Simulation summary

## tetragonal LuBiV$_2$O$_8$ [I$\bar{4}$m2, tetragonal]
r²SCAN results
mean Bader basin volume (Lu): 11.8 Å³
mean Bader basin volume (Bi): 15.6 Å³
mean Bader basin volume (V): 7.5 Å³
mean Bader basin volume (O): 15.0 Å³

## trigonal Nb$_3$MoGa$_2$C$_2$ [P3m1, trigonal]
r²SCAN results
mean Bader basin volume (Nb): 13.6 Å³
mean Bader basin volume (Mo): 14.0 Å³
mean Bader basin volume (Ga): 18.5 Å³
mean Bader basin volume (C): 10.6 Å³

## tetragonal La$_4$Bi$_2$N [I4/mmm, tetragonal]
r2SCAN+rVV10 results
mean Bader basin volume (La): 25.3 Å³
mean Bader basin volume (Bi): 47.4 Å³
mean Bader basin volume (N): 15.1 Å³

## triclinic YScMg$_3$ [P$\bar{1}$, triclinic]
r²SCAN results
mean Bader basin volume (Y): 24.5 Å³
mean Bader basin volume (Sc): 25.8 Å³
mean Bader basin volume (Mg): 24.9 Å³

## MgCdS2 [C2/m]
r²SCAN results
mean Bader basin volume (Mg): 6.2 Å³
mean Bader basin volume (Cd): 19.0 Å³
mean Bader basin volume (S): 32.8 Å³

## tetragonal Hf$_4$TiZn [P4/mmm, tetragonal]
r²SCAN results
mean Bader basin volume (Hf): 21.1 Å³
mean Bader basin volume (Ti): 17.6 Å³
mean Bader basin volume (Zn): 20.1 Å³

## monoclinic C$_8$H$_{10}$MnN$_4$O$_6$ [P2$_1$/c, monoclinic]
r2SCAN+rVV10 results
mean Bader basin volume (Mn): 10.5 Å³
mean Bader basin volume (C): 9.0 Å³
mean Bader basin volume (O): 16.4 Å³
mean Bader basin volume (N): 12.3 Å³
mean Bader basin volume (H): 3.3 Å³

## orthorhombic HfCo$_5$P$_2$ [Immm, orthorhombic]
r²SCAN results
mean Bader basin volume (Hf): 12.9 Å³
mean Bader basin volume (Co): 10.8 Å³
mean Bader basin volume (P): 13.0 Å³

## triclinic C$_{15}$H$_{15}$NO$_4$ [P$\bar{1}$, triclinic]
r2SCAN+rVV10 results
mean Bader basin volume (C): 9.5 Å³
mean Bader basin volume (H): 6.2 Å³
mean Bader basin volume (O): 15.2 Å³
mean Bader basin volume (N): 14.5 Å³

## Mn2CeI8 [C2/m, no. 12]
r2SCAN+U+rVV10 results
mean Bader basin volume (Ce): 20.4 Å³
mean Bader basin volume (Mn): 16.1 Å³
mean Bader basin volume (I): 52.6 Å³

## tetragonal Ti$_3$Sn [I4/mmm, tetragonal]
r²SCAN results
mean Bader basin volume (Ti): 14.8 Å³
mean Bader basin volume (Sn): 28.2 Å³

## triclinic Li$_2$UMo$_2$O$_{10}$ [P$\bar{1}$, triclinic]
r²SCAN results
mean Bader basin volume (Li): 3.2 Å³
mean Bader basin volume (U): 15.1 Å³
mean Bader basin volume (Mo): 11.0 Å³
mean Bader basin volume (O): 18.1 Å³